Calculations on a surface Co atom (bonded to 9 Co, and to Cl of the adsorbate; 0.1 Å above the adsorbate-free surface's top heavy atom; one of 8 alike) beside the adsorbed product of the step TaCl5 → TaCl4* + Cl* on clean Co(0001) surface (coverage 1.19 per nm²) with r2SCAN ΔSCF on r2SCAN+rVV10 geometries (remark: its lab check passed, but had no case like this; the product may have lower forms; about the mean of a spin-split line) yield a Co 2p3/2 chemical shift referenced to the substrate's own Co 2p3/2 line of -0.17 eV, a Co 2p3/2 CLS in the initial-state approximation, relative to the substrate peak of -0.15 eV and a Co 2p3/2 final-state shift vs. the substrate line of -0.02 eV.
Calculations on a C atom (in C6H16HfN2; bonded to 3 H and C; one of 2 alike) of the adsorbed product of the step O-H* + O-Hf(NEtMe)3* → (O)2Hf(NEtMe)2* + HNEtMe (earlier: Hf(NEtMe)4 binds at O-H and loses NEtMe as HNEtMe) on amorphous HfO2 with 6.7 OH per nm² (coverage 0.84 per nm²) with r2SCAN+rVV10 (remark: one small patch, and a learned potential made the glass; the product may have lower forms) yield a C–H bond length of 1.09 Å, a C-C bond distance of 1.53 Å and a vertical offset Δz from the highest non-H atom of the pre-adsorption surface of 3.4 Å.
With r2SCAN+rVV10, we obtain for vacancy-compensated, anion-doped Pca2₁ HfO2 with N on 3.12% of anion sites and 1.56% of O sites empty ((001) film at 0% biaxial strain, Hf32O61N2 cell, uniform polarization reversal with the polar and spacer layers swapping roles) an average volume per cation in the transition-state structure of 33.25 Å^3 and a theoretical band gap (at the transition state) of 4.04 eV.
With harmonic transition-state theory on RPBE//rev-vdW-DF2, we obtain for the reaction Ni(EtCp)2* → Ni(cyclo[C(CHCH3)CHCHCHCH])(EtCp)* + H* on Al/Ni-terminated NiAl(110) precovered with 4.9 C2H5 per nm² (1.64 nm² cell) (remark: may be too fast, as any rise to the separated fragments isn't counted) a log10 of the reactive sticking probability at 300 °C, assuming no blocking by the layer of -22.0.